Simulation summary

| formula | space group | theory | direction-averaged linear expansion coefficient αL(300 K) computed with the r2SCAN functional [ppm/K] | r2SCAN average linear TEC in the range 300–1000 K [ppm/K] | average Grüneisen parameter at 300 K (r2SCAN) | αV BT (300 K, r²SCAN) [MPa/K] |
|---|---|---|---|---|---|---|
| Co5 Te8 | No. 164 | r2SCAN, quasi-harmonic to first order | 12.4 | 12.8 | 1.14 | 2.10 |